First-principles data

formula & space group & case & functional & calculated energy gap [eV] & expt. \\
\hline
MnCoNi$_6$ & P4/mmm & (001) plane strained biaxially by -1.6% & GGA-PBE & 0.0 & - \\
rhombohedral barium metatitanate & R3m & uniaxial strain ε = -3% along [0001] & GGA-PBEsol & 2.1 & unstrained BaTiO3 (P4mm): band gap 3.25 eV \\